Compound & Symmetry & Method & Remark & Result \\
\hline
BeZn4Se4Te & Cm & HSE06 & doubtful & orientationally averaged effective hole mass (harmonic average) 0.447 m0 \\
Mg5S3Te2 & I-4m2 & PBEsol & - & orientationally averaged effective hole mass (harmonic average) 0.714 m0; GH 13.58 GPa; isotropic Young's modulus in the Voigt–Reuss–Hill (VRH) scheme 37.13 GPa; elastic stiffness coefficient c11 74.19 GPa; elastic stiffness coefficient c12 32.89 GPa \\
Mo5S6Se4 & Cm & rVV10 & - & orientationally averaged effective hole mass (harmonic average) 0.844 m0 \\
ZnCd2BeTe4 & I-4 & PBEsol & - & orientationally averaged effective hole mass (harmonic average) 0.218 m0; GH 21.02 GPa; isotropic Young's modulus in the Voigt–Reuss–Hill (VRH) scheme 54.98 GPa; elastic stiffness coefficient c11 67.37 GPa; elastic stiffness coefficient c12 39.03 GPa \\
Pb2AcKSe4 & I4/mmm & r²SCAN & - & orientationally averaged effective hole mass (harmonic average) 0.203 m0 \\
Li3H3As2 & Pm & LDA & - & orientationally averaged effective hole mass (harmonic average) 0.536 m0 \\
RbHI2 & C2/c & r²SCAN+rVV10 & - & orientationally averaged effective hole mass (harmonic average) 0.850 m0 \\
Mg5CaP4 & P-3m1 & r²SCAN & - & orientationally averaged effective hole mass (harmonic average) 0.362 m0; GH 36.61 GPa; isotropic Young's modulus in the Voigt–Reuss–Hill (VRH) scheme 92.30 GPa; elastic stiffness coefficient c11 123.7 GPa; elastic stiffness coefficient c12 52.06 GPa \\